Calculated properties

GGA-PBEsol predicts that In6AlP5As2 (R3m) has an enthalpy of formation of -0.24 eV atom⁻¹.

HSE gives triclinic Mn<sub>2</sub>WCo<sub>3</sub>Pt<sub>3</sub>Ni<sub>3</sub> (P-1) a magnetic moment of 1.34 μ_B/atom.

HSE gives tetragonal TaCu<sub>2</sub>Al (P4/mmm) an enthalpy of formation of 0.00 eV atom⁻¹.

r²SCAN predicts that tetragonal Mg<sub>4</sub>PdTl (I422) has an average volume per atom of 21.1 Å³/atom.

PET-OMat-S (machine-learned potential) gives tetragonal HfTiMoCu (P4mm) an average volume per atom of 16.5 Å³/atom.

N12 gives triclinic Ga<sub>3</sub>Sb<sub>3</sub>Te<sub>4</sub>Se<sub>2</sub> (P-1) an average volume per atom of 27.2 Å³/atom.

GGA-PBEsol gives cubic Sr<sub>2</sub>AuP (Fm-3m) (remark: without LO-TO splitting) a highest Γ-point phonon frequency of 155 cm^-1.

PET-MAD-S 1.6 (machine-learned potential) gives rhombohedral Ra<sub>4</sub>BiP<sub>3</sub>H<sub>4</sub> (R3m) (remark: without LO-TO splitting) a highest Γ-point phonon frequency of 2156 cm^-1.

DD-RSH-CAM gives ScInN2 (C2/m) a calculated lowest direct band-gap energy E<sub>dir</sub> of 2.683 eV.

GGA-PBEsol gives tetragonal CuCd<sub>2</sub>GaTe<sub>4</sub> (I-42m) an enthalpy of formation of -0.29 eV atom⁻¹.

HSE predicts that tetragonal HfLi (P4/nmm) has a mean density of states in a window of roughly ±0.2 eV centred on E<sub>F</sub> of 0.514 states/eV per atom.

r²SCAN gives rhombohedral V<sub>6</sub>WO<sub>12</sub> (R-3) an enthalpy of formation of -2.54 eV atom⁻¹.

GGA-PBEsol predicts that hexagonal ordered Mg<sub>0.5</sub>Cd<sub>0.5</sub>I (P6<sub>3</sub>/mmc) (remark: without LO-TO splitting) has a highest Γ-point phonon frequency of 298 cm^-1.

PBEsol+DMFT predicts that Ca3PdAs4 (Immm) has a largest long-lived d-shell local moment in the paramagnetic state of 0.022 μ_B, a max. instantaneous d moment of 0.719 μ_B and a quasiparticle mass renormalisation of 1.009.

HSE predicts that orthorhombic AlBNP (Pmm2) has an enthalpy of formation of -0.35 eV atom⁻¹.

DD-RSH-CAM gives orthorhombic Na<sub>2</sub>CdCl<sub>4</sub> (Cmmm) a calculated lowest direct band-gap energy E<sub>dir</sub> of 7.624 eV.